With r2SCAN, we obtain for AlNiLaN (P4/nmm) a mean interband ε2 from 800 to 2500 nm of 11.
Calculations on CdPtPd2 (Cmmm) with r2SCAN yield a mean interband ε2 from 800 to 2500 nm of 38.
Calculations on ScIr4Ge2 (P42/mnm) with r2SCAN yield a mean interband ε2 from 800 to 2500 nm of 28.
Calculations on Ru6Sc5Sb (Immm) with r2SCAN yield a mean interband ε2 from 800 to 2500 nm of 39.
Calculations on AuCu4Sr2As3 (P-4m2) with r2SCAN yield a mean interband ε2 from 800 to 2500 nm of 17.
With r2SCAN, we obtain for Zr5Ge3B (P6_3/mcm) a mean interband ε2 from 800 to 2500 nm of 22.
Calculations on Ga2PdRu (P4/mmm) with r2SCAN yield a mean interband ε2 from 800 to 2500 nm of 17.
With r2SCAN, we obtain for AuTi3C (P2_1/m) a mean interband ε2 from 800 to 2500 nm of 35.
With r2SCAN, we obtain for SnTaRu2 (I4/mmm) a mean interband ε2 from 800 to 2500 nm of 6.1.
With r2SCAN, we obtain for Zn2Rh3 (P4/mmm) a mean interband ε2 from 800 to 2500 nm of 62.
With r2SCAN, we obtain for AlAuNiNb (P4mm) a mean interband ε2 from 800 to 2500 nm of 23.
With r2SCAN, we obtain for Ir2WNb (Pmmm) a mean interband ε2 from 800 to 2500 nm of 14.
Calculations on BaAu4Zn2 (I4/mmm) with r2SCAN yield a mean interband ε2 from 800 to 2500 nm of 32.
Calculations on La3Rh2Cu2Si4 (Immm) with r2SCAN yield a mean interband ε2 from 800 to 2500 nm of 28.
Calculations on Y2N (R-3m) with r2SCAN+rVV10 yield a mean interband ε2 from 800 to 2500 nm of 19.
Calculations on RuY2 (I4/mcm) with r2SCAN yield a mean interband ε2 from 800 to 2500 nm of 33.